Calculated properties

At the PBEsol on HSE06 geometries level, the Ti_{Zr}-Oᵢ associate in baddeleyite (zirconia) (charge -1, spin 1/2, about C1 symmetry, nucleus: Zr with 7 O at 2.06 to 2.28 Å, 3.2 Å from the atom with the most spin) (remark: this charge is never the stable one; the sign means little, as η is near 1) shows a quadrupole coupling eQVzz/h of ⁹¹Zr of -19.6 MHz.